DFT results

A15 Mo3Ir, lead on the iridium site, Pb doping level: 6.25% | HSEsol | density of states within about 0.4 eV of the Fermi level 0.855 states/eV per atom